* Y2MnS4 (Fd-3m, no. 227), +3% uniaxial strain parallel to [001]: LDA magnetic moment 0.71 μ_B/atom
* Sr2UNiO6 (Fm-3m, no. 225): EV93 magnetic moment 0.20 μ_B/atom
* Cs2LiFeCl6 (Fm-3m, no. 225): PBEsol+SOC (remark: not the ground state) magnetic moment 0.50 μ_B/atom
* VNbO4 (Cmm2), spins up-up-down: EV93 magnetic moment 0.11 μ_B/atom
* hcp cobalt metal (P6_3/mmc, no. 194), -1.6% uniaxial strain parallel to [1-100]: HISS magnetic moment 1.94 μ_B/atom [measured: unstrained Co (P63/mmc): saturation moment per atom = 1.74 μB]
* Fe4CoAl5 (P4/mmm, no. 123): LDA magnetic moment 0.22 μ_B/atom
* Na3CrBr6 (P-31c, no. 163), in the unit cell of Na3CrCl6: LDA magnetic moment 0.30 μ_B/atom
* MnCu4Al5 (P4/mmm, no. 123): LDA magnetic moment 0.10 μ_B/atom
* V4S5Se2Te (P3m1, no. 156): r²SCAN+D3(BJ) magnetic moment 0.32 μ_B/atom
* Nb2Co7 (C2/m, no. 12), biaxial ε∥ = +0.8%, (100) plane: r2SCAN magnetic moment 0.99 μ_B/atom
* TaNb5Co4Ni2 (Imm2, no. 44): TM magnetic moment 0.27 μ_B/atom
* TaCo2Ni (I-4m2), +4.5% shear strain between [100] and [001]: HSE06 magnetic moment 0.64 μ_B/atom
* FePtO3 (Cmmm, no. 65): WC magnetic moment 0.60 μ_B/atom
* ZrTiV2Pd12 (I4/mmm, no. 139): PBEsol magnetic moment 0.17 μ_B/atom
* Pt2PdMn3 (P3m1), spins ferromagnetic: vdW-DF-C09 magnetic moment 1.56 μ_B/atom
* FeCuBi2O6 (R3, no. 146): LDA+U (remark: not the ground state; doubtful) magnetic moment 0.30 μ_B/atom
* Pd3CoPtNi7 (Pmm2, no. 25), in the unit cell of Fe3CoPtNi7: PBEsol magnetic moment 0.64 μ_B/atom
* Mn7Pd9 (I4/mmm): MS0 magnetic moment 0.27 μ_B/atom
* KNaPuCl6 (Cm, no. 8), biaxial ε∥ = +2%, (001) plane: PBEsol magnetic moment 0.44 μ_B/atom
* DyFe3B2 (P6/mmm), +6.75% shear strain between [11-20] and [0001]: PBEsol+SOC (remark: doubtful: a reported test of magnetic order or of stability may not show what is said of it) magnetic moment 1.18 μ_B/atom
* Cu2ZnVS4 (I-4, no. 82): r2SCAN magnetic moment 0.12 μ_B/atom
* Li3NpS4 (Pmmm, no. 47): PBEsol+SOC magnetic moment 0.22 μ_B/atom
* TmMn2Ge2 (I4/mmm, no. 139), biaxial ε∥ = +1.5%, (110) plane: HSE06 magnetic moment 1.93 μ_B/atom
* CoPt2Zn (P4mm, no. 99): mBEEF magnetic moment 0.52 μ_B/atom
* YbFeIn5 (P4/mmm): PBEsol+SOC (remark: not the ground state; 4f moments left out) magnetic moment 0.21 μ_B/atom
* NbMnFeGa (P-43m, no. 215): HISS magnetic moment 1.27 μ_B/atom
* Pt3Au3NiSn (Amm2, no. 38), in the unit cell of Pd3Pt3NiSn: PBEsol magnetic moment 0.04 μ_B/atom
* EuS2 (P2_1/c, no. 14): PBEsol magnetic moment 2.06 μ_B/atom
* PtCo4Pd (P3m1, no. 156): SCAN+rVV10 magnetic moment 1.33 μ_B/atom
* CrZrN2 (C2/m, no. 12), up-up-down magnetic order: SOGGA magnetic moment 0.20 μ_B/atom
* MoCo7 (P-6m2, no. 187): HSEsol magnetic moment 1.40 μ_B/atom
* Co3CuNi4 (P4/mmm, no. 123): PBEsol magnetic moment 0.91 μ_B/atom